{"compound": "S3Se3TiZr2", "space_group": "Cm", "system": "2D form, N = 2 layers", "method": "HSE06+D3", "IP [eV]": 6.19}
{"compound": "(100)-oriented Ag5BrF4 surface", "space_group": "I4/m", "system": "11.7 Å thick film", "method": "r²SCAN", "IP [eV]": 5.78}
{"compound": "(100)-oriented BaLaNO surface", "space_group": "Pca21", "system": "3.7 Å thick film", "method": "r²SCAN+D3(BJ)", "IP [eV]": 2.10}
{"compound": "La2OSe2", "space_group": "Cmc21", "system": "(110) surface, 16.1 Å film", "method": "optPBE-vdW", "IP [eV]": 5.11}
{"compound": "Pt2S3Se3V", "space_group": "Cm", "system": "2D form, 1 monolayer", "method": "HSE06+D3(BJ)", "remark": "doubtful: this k-mesh is coarse for a metal", "IP [eV]": 5.77}
{"compound": "(110)-oriented HLaO surface", "space_group": "F-43m", "system": "9.9 Å thick film", "method": "HSE12s", "IP [eV]": 5.02}
{"compound": "(11-20)-oriented Al4NP3 surface", "space_group": "R3m", "system": "5.5 Å thick film", "method": "HISS", "IP [eV]": 6.19}
{"compound": "(001)-oriented CuScSe2 surface", "space_group": "C2/m", "system": "11.7 Å thick film", "method": "HSE12s", "IP [eV]": 5.45}
{"compound": "(11-20)-oriented Pb3SSe2 surface", "space_group": "P-3m1", "system": "4.3 Å thick film", "method": "r²SCAN", "IP [eV]": 4.94}
{"compound": "I3InMn", "system": "slab cut parallel to the (110) plane, about 8 Å thick, orientation given in the ordered crystal's axes, with bromine in place of the outermost iodine", "method": "r²SCAN", "IP [eV]": 5.96}
{"compound": "ordered W0.5Mo0.5S0.5Se1.5", "space_group": "P21/m", "system": "2D form, 1 monolayer", "method": "r²SCAN+D3(BJ)", "remark": "doubtful", "IP [eV]": 5.73}
{"compound": "(10-10)-oriented Na6OTe2 surface", "space_group": "P-3m1", "system": "5.9 Å thick film", "method": "r²SCAN+D4", "IP [eV]": 4.69}